Formula & System & Method & Remark & E⁰ vs. standard hydrogen electrode [V] \\
\hline
aqueous half-reaction [VO(H2O)5]²⁺ + H⁺ + e⁻ ⇌ [V(OH)(H2O)5]²⁺ & - & ωB97M-V/C-PCM//B3LYP-D4 with no outer waters & the same calculation in ωB97M-V/SMD missed its lab check & 0.73 \\
aqueous half-reaction [VOCl(OH)(H2O)2] + e⁻ ⇌ [VCl(OH)3(H2O)]⁻ & - & r2SCAN-D4/SMD//B3LYP-D4 with no outer waters and a literature proton hydration energy & the same calculation in ωB97M-V/SMD missed its lab check; the method's mean absolute error on like measurements is 0.26 V & -0.38 \\
aqueous half-reaction [VOF3(H2O)2] + e⁻ ⇌ [VOF3(H2O)]⁻ + H2O & - & ωB97M-V/SMD//B3LYP-D4 with 12 explicit outer waters & the method's mean absolute error on like measurements is 0.19 V & 1.26 \\
aqueous half-reaction [Cu(OH)2(H2O)3] + e⁻ ⇌ [Cu(OH)2]⁻ + 3 H2O & - & ωB97M-V/SMD//B3LYP-D4 with no outer waters and a literature proton hydration energy & this method missed its lab check; the method's mean absolute error on like measurements is 0.49 V & 0.51 \\
the aqueous half-reaction [FeCl(H2O)5]²⁺ + e⁻ ⇌ [FeCl(H2O)5]⁺ & - & ωB97M-V/C-PCM//B3LYP-D4 with no outer waters and a literature proton hydration energy & the same calculation in ωB97M-V/SMD missed its lab check & 1.97 \\
aqueous half-reaction [MoO2Cl2(OH)]²⁻ + H2O + H⁺ + e⁻ ⇌ [MoCl2(OH)4]²⁻ & - & r2SCAN-D4/SMD//B3LYP-D4 with 12 explicit outer waters & the method's mean absolute error on like measurements is 0.30 V & -0.22 \\
[Co(OH)2(H2O)4]⁺/⁰ couple in water & - & PBE0-D3(BJ)/SMD//B3LYP-D4 with 12 explicit outer waters & the method's mean absolute error on like measurements is 0.19 V & 1.45 \\
aqueous half-reaction [V(OH)(H2O)5]²⁺ + e⁻ ⇌ [V(OH)(H2O)5]⁺ & - & ωB97M-V/C-PCM//B3LYP-D4 with no outer waters and a literature proton hydration energy & the same calculation in ωB97M-V/SMD missed its lab check & -0.09 \\
aqueous half-reaction [MoOF2(OH)(H2O)2] + e⁻ ⇌ [MoF2(OH)3(H2O)]⁻ & - & r2SCAN-D4/SMD//B3LYP-D4 with no outer waters and a literature proton hydration energy & the same calculation in ωB97M-V/SMD missed its lab check; the method's mean absolute error on like measurements is 0.26 V; a structure keeps a stray imaginary mode & -0.78 \\
aqueous half-reaction [MnO4]⁻ + H⁺ + e⁻ ⇌ [MnO3(OH)]⁻ & - & r2SCAN-D4/SMD//B3LYP-D4 with 12 explicit outer waters & the method's mean absolute error on like measurements is 0.30 V; a relaxation didn't converge & 0.89 \\
aqueous half-reaction [MoOCl2(OH)(H2O)2] + e⁻ ⇌ [MoCl2(OH)3(H2O)]⁻ & - & LC-ωPBE-D3(BJ)/SMD//B3LYP-D4 with no outer waters and a literature proton hydration energy & the same calculation in ωB97M-V/SMD missed its lab check; the method's mean absolute error on like measurements is 0.44 V & -0.09 \\
aqueous half-reaction [NiCl3(H2O)3] + e⁻ ⇌ [NiCl3(H2O)3]⁻ & - & ωB97M-V/SMD//B3LYP-D4 with 12 explicit outer waters & the method's mean absolute error on like measurements is 0.19 V; spin-contaminated & 2.42 \\
[MnCl2(H2O)4]⁺/⁰ couple in water & - & ωB97M-V/SMD//B3LYP-D4 with 12 explicit outer waters & the method's mean absolute error on like measurements is 0.19 V & 1.67 \\
aqueous half-reaction [Fe(C2H5NO2)(OH)(H2O)4]²⁺ + e⁻ ⇌ [Fe(C2H4NO2)(H2O)4]⁺ + H2O & ligand, in any protonation state: glycinate & ωB97M-V/C-PCM//B3LYP-D4 with no outer waters and a literature proton hydration energy & the same calculation in ωB97M-V/SMD missed its lab check & 1.40 \\
the aqueous half-reaction [WO3(OH)]⁻ + 2 H2O + e⁻ ⇌ [WO(OH)5]²⁻ & - & ωB97M-V/SMD//B3LYP-D4 with 12 explicit outer waters & the method's mean absolute error on like measurements is 0.19 V & -1.05 \\
aqueous half-reaction [FeF(H2O)5]²⁺ + e⁻ ⇌ [FeF(H2O)5]⁺ & - & ωB97M-V/SMD//B3LYP-D4 with 12 explicit outer waters & the method's mean absolute error on like measurements is 0.19 V & 1.10 \\
aqueous half-reaction [RuF5(H2O)]⁻ + e⁻ ⇌ [RuF5(H2O)]²⁻ & - & PBE0-D3(BJ)/SMD//B3LYP-D4 with no outer waters and a literature proton hydration energy & the same calculation in ωB97M-V/SMD missed its lab check; the method's mean absolute error on like measurements is 0.38 V & -0.11 \\
aqueous half-reaction [Co(C6H5O7)(H2O)3] + e⁻ ⇌ [Co(C6H5O7)(H2O)3]⁻ & ligand, in any protonation state: citrate & PBE0-D3(BJ)/SMD//B3LYP-D4 with no outer waters and a literature proton hydration energy & the same calculation in ωB97M-V/SMD missed its lab check; the method's mean absolute error on like measurements is 0.38 V & 1.38 \\
the aqueous half-reaction [Ru(C2H3O2)(H2O)5]²⁺ + e⁻ ⇌ [Ru(C2H3O2)(H2O)5]⁺ & ligand, in any protonation state: acetate & PBE0-D3(BJ)/SMD//B3LYP-D4 with no outer waters and a literature proton hydration energy & the same calculation in ωB97M-V/SMD missed its lab check; the method's mean absolute error on like measurements is 0.38 V & 0.27 \\
aqueous half-reaction [RuO2F(OH)2]⁻ + H2O + 2 H⁺ + 2 e⁻ ⇌ [RuF(OH)4(H2O)]⁻ & - & ωB97M-V/SMD//B3LYP-D4 with no outer waters & this method missed its lab check; the method's mean absolute error on like measurements is 0.49 V; a closed shell was kept, though an open one is lower & 1.21 \\
aqueous half-reaction [MoOF3(OH)(H2O)] + e⁻ ⇌ [MoOF3(OH)(H2O)]⁻ & - & PBE0-D3(BJ)/SMD//B3LYP-D4 with 12 explicit outer waters & the method's mean absolute error on like measurements is 0.19 V; a species often fell apart among outer waters & 0.73 \\
the aqueous half-reaction [Cu(NH2OH)(H2O)5]²⁺ + e⁻ ⇌ [Cu(NH2OH)(H2O)3]⁺ + 2 H2O & ligand, in any protonation state: hydroxylamine & PBE0-D3(BJ)/SMD//B3LYP-D4 with 12 explicit outer waters & the method's mean absolute error on like measurements is 0.19 V & 0.38 \\
[VOCl2(H2O)3]⁺/⁰ couple in water & - & PBE0-D3(BJ)/SMD//B3LYP-D4 with no outer waters and a literature proton hydration energy & the same calculation in ωB97M-V/SMD missed its lab check; the method's mean absolute error on like measurements is 0.38 V & 1.96 \\
the aqueous half-reaction [Cu(C2H7NO)(H2O)4]²⁺ + e⁻ ⇌ [Cu(C2H7NO)(H2O)]⁺ + 3 H2O & ligand, in any protonation state: ethanolamine & ωB97M-V/SMD//B3LYP-D4 with 12 explicit outer waters & the method's mean absolute error on like measurements is 0.19 V & -0.02 \\